Computed values

Ta2Nb2MoRuN6 [P-6]; PBE; volume per atom 11.5 A^3/atom